DFT results

At the DFT-HSE06 level, a Ca-on-Zr substitution adjacent to a F interstitial in baddeleyite (zirconia) (remark: Ca_Zr–F_i can rearrange into a lower defect; F_i can rearrange into a lower defect) shows a binding energy (positive if they attract) (Ca_Zr(-2) + F_i(-1) → Ca_Zr–F_i(-3)) of 0.12 eV.
At the r2SCAN+rVV10 with HSE06 band edges level, a Gd-on-Ag substitution in K3Ag3As2 (R-3m, no. 166) (under the most favorable growth conditions for the defect) shows a formation energy with Fermi level at valence band top (charge +2) of 2.12 eV, a formation energy with Fermi level at valence band top (charge +1) of 2.44 eV, a formation energy with Fermi level at valence band top (charge 0) of 3.58 eV and a formation energy with Fermi level at valence band top (charge -1) of 5.44 eV.
At the r2SCAN+rVV10 level, a (001)-oriented surface of KU2Se6 (Immm, no. 71) (half a plane of K termination above 2 Se) shows a tensile surface stress averaged over directions of -0.1 N/m.
According to DFT-r2SCAN, a (10-11)-oriented surface of BaZn2F6 (P-31m, no. 162) (F termination above F and Zn) has a filled surface states above valence top of 0.31 eV and a tensile surface stress averaged over directions of 0.7 N/m.
According to r2SCAN+U, a (110)-oriented surface of LuMoO4 (C2/c, no. 15) (LuO termination above O) has a moment within spheres of topmost atoms (Mo) of 0.47 μB.
At the r2SCAN+rVV10 level, a (010)-oriented surface of Zn2TeSe (Cm, no. 8) (Zn2TeSe termination above Zn2TeSe, from the bulk band edges) shows an electron affinity of 3.91 eV.
At the r2SCAN with HSE06 band edges level, a N-on-C substitution in Mg2B24C (P-4n2, no. 118) (under the most favorable growth conditions for the defect) shows a formation energy with Fermi level in mid gap of 1.28 eV.
At the DFT-r2SCAN level, a (100)-oriented surface of C15 YIr2 (Fd-3m, no. 227) (half a plane of Y termination above 2 Ir) shows a work function of 3.80 eV.
At the DFT-r2SCAN level, the (110) surface of BaSrTi2O6 (I4mm) (ending in Ti2O4 over BaSrO2, from the bulk band edges) shows an ionization energy of 6.62 eV.
At the DFT-r2SCAN level, a (101)-oriented surface of Tl2Fe3S4 (Ibam, no. 72) (S termination above S) shows an outer atoms move out from slab middle (S) of 0.10 Å.
According to DFT-r2SCAN, a neutral O vacancy in Ag6SiO4(SeO4) (I41/amd) (site 16h at 0 0.06 0.43, O-rich) has a formation energy of 0.76 eV.
According to r2SCAN with HSE06 band edges, Zr on Y's site in YAlF6 (Fm-3m) (in the growth that favours it most) has a formation energy with Fermi level in mid gap of -1.68 eV.
At the DFT-r2SCAN level, a (111)-oriented surface of MgPd2Cu (Fm-3m, no. 225) (half a plane of Pd termination above Mg) shows a work function of 3.90 eV.
At the DFT-r2SCAN level, a (100)-oriented surface of La2Mo2O7 (Pnnm, no. 58) (La termination above O and, on the other side, O termination above La) shows a mean surface energy of 1.83 J/m² and a mean tensile surface stress averaged over directions of -0.8 N/m.
According to DFT-HSE06, a N-on-S substitution in Cd3ZnS4 (P-43m, no. 215) has a transition level above valence band (+3/+2) of 0.20 eV, a transition level below conduction band (+3/+2) of 2.14 eV, a transition level above valence band (0/-1) of 0.60 eV and a transition level below conduction band (0/-1) of 1.73 eV.
According to r2SCAN+rVV10, a (001)-oriented surface of MgBeSn2As4 (I-4, no. 82) (half a plane of As termination above MgSn, from the bulk band edges) has an ionization energy of 5.24 eV.
According to r2SCAN+rVV10 with HSE06 band edges, a Li-on-Cd substitution in CdAlSbTe (R3m, no. 160) has a transition level above valence band (0/-1) of 0.05 eV and a transition level below conduction band (0/-1) of 1.73 eV.
According to DFT-r2SCAN, a (10-10)-oriented surface of Zr6FeAl2 (P-62m, no. 189) (Zr termination above Al) has a tensile surface stress averaged over directions of 1.2 N/m.
At the r2SCAN with HSE06 band edges level, a Dy-on-La substitution in La3GaO6 (Cmc21, no. 36) (8b site (0.19, 0.39, 0.04), under growth conditions most favorable to the defect) (remark: further charges may be stable) shows a formation energy with Fermi level in mid gap of 0.37 eV.
According to DFT-r2SCAN, a neutral Ag vacancy in IrAg2Zn3 (Cmmm, no. 65) (lattice site 2a (0 0 0), μ_Ag at the Ag-rich limit) has a unrelaxed formation energy of 1.12 eV and a change of net moment of 0.0 μB.
At the r2SCAN with HSE06 band edges level, N on Al's site in In2AlN3 (Cmc21) (in equilibrium with the phases into which the crystal would decompose) (remark: further charges may be stable) shows a formation energy with Fermi level in mid gap of 5.98 eV.
At the DFT-HSE06 level, a (0001)-oriented surface of WMoSe4 (P-6m2, no. 187) (Se termination above Mo, from the bulk band edges) shows an electron affinity of 3.82 eV.
According to r2SCAN with HSE06 band edges, orthorhombic cesium sulfate (remark: only lower bounds) has a n type limit below conduction band of 0.99 eV.
At the r2SCAN+U level, VMo2O6 (P42/mnm, no. 136) shows a magnetisation of 0.59 T and a spin polarisation at Fermi level of 100 %.